First-principles data

## W₃Te₂Se₄ [No. 187]
r2SCAN+rVV10 and r2SCAN results
mean polar LO phonon energy: 27 meV

## Mg₂GeO₄ [No. 62]
r2SCAN results
mean polar LO phonon energy: 79 meV

## CdZn₂Te₃ [No. 9]
r2SCAN+rVV10 and r2SCAN results
mean polar LO phonon energy: 23 meV

## Ca₃Ga₂P₄ [No. 15]
r2SCAN results
mean polar LO phonon energy: 33 meV

## ZnGa₂Se₂S₂ [No. 5]
r2SCAN results
mean polar LO phonon energy: 35 meV

## Ba₂Ag₂SeS₂ [No. 12]
r2SCAN+rVV10 and r2SCAN results
mean polar LO phonon energy: 26 meV

## BaSr3Sb2O [I4mm]
r2SCAN+rVV10 and r2SCAN results
mean polar LO phonon energy: 24 meV

## Pb₅Zr₃Ti₂O₁₅ [No. 8]
r2SCAN results
mean polar LO phonon energy: 58 meV

## Ca2ZnAsP [Cmc21]
r2SCAN results
mean polar LO phonon energy: 33 meV

## ScGeSbO6 [P42nm]
r2SCAN results
mean polar LO phonon energy: 82 meV

## LuGaO₃ [No. 194]
r2SCAN results
mean polar LO phonon energy: 61 meV

## La₄N₂Te₂S [No. 12]
r2SCAN+rVV10 and r2SCAN results
mean polar LO phonon energy: 35 meV

## ScSnNbO₆ [No. 102]
r2SCAN results
mean polar LO phonon energy: 84 meV

## Li₆MoN₄ [No. 137]
r2SCAN results
mean polar LO phonon energy: 85 meV

## TaNiGa [No. 216]
r2SCAN results
mean polar LO phonon energy: 37 meV

## BiNbO4 [I41/a]
r2SCAN results
mean polar LO phonon energy: 56 meV

## CuMg₂InS₄ [No. 121]
r2SCAN results
mean polar LO phonon energy: 43 meV

## Zn₂SiSe₄ [No. 121]
r2SCAN results
mean polar LO phonon energy: 29 meV

## NaLuCl₄ [No. 60]
r2SCAN+rVV10 and r2SCAN results
mean polar LO phonon energy: 26 meV

## AlAsS₄ [No. 23]
r2SCAN+rVV10 and r2SCAN results
mean polar LO phonon energy: 50 meV

## Ag2InBS4 [I-4]
r2SCAN results
mean polar LO phonon energy: 34 meV

## YAlTe₃ [No. 40]
r2SCAN+rVV10 and r2SCAN results
mean polar LO phonon energy: 25 meV

## Ag₃SF [No. 146]
r2SCAN results
mean polar LO phonon energy: 19 meV

## ordered Sn₀.₇₅Ge₀.₂₅O₂ [No. 71]
r2SCAN results
mean polar LO phonon energy: 73 meV